Task: estimate the PBEsol result for hexagonal Ag2O in P-3m1 (+4.5% biaxial strain in the (0001) plane, other dimensions held).
Answer: min. optical phonon freq. at Γ (imag. as negative) 110.9 cm⁻¹

Task: estimate the PBEsol result for SnGe2C3 in Imm2.
Answer: min. optical phonon freq. at Γ (imag. as negative) 149.9 cm⁻¹, direction-averaged optical dielectric constant 8.695 and mean long-wavelength refractive index 2.949

Task: estimate the PBEsol result for trigonal InGaSb$_{2}$ in #156.
Answer: min. optical phonon freq. at Γ (imag. as negative) 30.52 cm⁻¹

Task: estimate the PBE result for tetragonal KScNb$_{2}$O$_{6}$ in #123.
Answer: min. optical phonon freq. at Γ (imag. as negative) -161.9 cm⁻¹